Computed values

Crystal  Symmetry  Method  Remark  E_f [eV atom⁻¹]
Ca2PdRh3Ge2P2  C2  r²SCAN  -  -0.93
palladium germanide (Pd4Ge)  P4/nbm  GGA-PBEsol  -  -0.30
yttrium monocarbide  P6_3/mmc  RPA@r2SCAN  -  0.14
barium silver thallium selenide (BaAg2TlSe4)  I-42m  r²SCAN  -  -0.75
intermetallic MgIrLi2  I4/mmm  RPA@r2SCAN  doubtful: it includes the strain energy of another functional's geometry  -0.08
intermetallic Mg2Y3Tl  P-3m1  mBEEF  -  -0.32
intermetallic La9Ir2Sn3  P-3m1  GGA-PBEsol  -  -0.50
intermetallic Ru3IrGa4  R-3m  r²SCAN  -  -0.40
intermetallic Ce2AgAuSn2  P3m1  HSE  doubtful: it includes the strain energy of another functional's geometry  -1.06
iridium nickel silicide (Ir3NiSi2)  I-42d  r2SCAN-L  doubtful: it includes the strain energy of another functional's geometry  -0.47
CdMg5S5Se  P3m1  HSE  -  -1.39
intermetallic RuIr2AgCu4  R-3m  SevenNet-0 (machine-learned potential)  -  0.31